MnGeCl4 (space group C2/m, #12) was studied in r2SCAN, where its largest local magnetic moment (spin contribution) equals 4.566 μ_B.
Within LDA, cupric molybdate-III (remark: not the ground state) is found to have a largest local magnetic moment (spin contribution) of 0.590 μ_B.
A (001) film of HfTi2VO8 (about 10 Å thick (on the ordered crystal's own axes)) was studied in HISS, where its largest local magnetic moment (spin contribution) equals 0.851 μ_B.
Zr2MoO6 (space group C2/m, #12) was studied in PBEsol, where its largest local magnetic moment (spin contribution) equals 1.593 μ_B.
UAsTe(100) (space group P4/nmm, #129) (4.1 Å film) was studied in PBEsol+SOC (remark: doubtful), where its largest local magnetic moment (spin contribution) equals 0.735 μ_B and its largest absolute orbital contribution to an atom's magnetic moment equals 1.520 μ_B.
Within PBEsol+SOC, CsCaMnCl6 (space group C2, #5) is found to have a largest local magnetic moment (spin contribution) of 3.661 μ_B and a largest absolute orbital contribution to an atom's magnetic moment of 0.003 μ_B.
Within HISS, K2NaCrF6(110) (space group Fm-3m, #225) (11.7 Å film) is found to have a largest local magnetic moment (spin contribution) of 2.583 μ_B.
Within GAM, a substitutional Te impurity at the Sb site in BaMg2Sb2 (space group C2/c, #15) (1 in 16) is found to have a largest local magnetic moment (spin contribution) of 0.019 μ_B.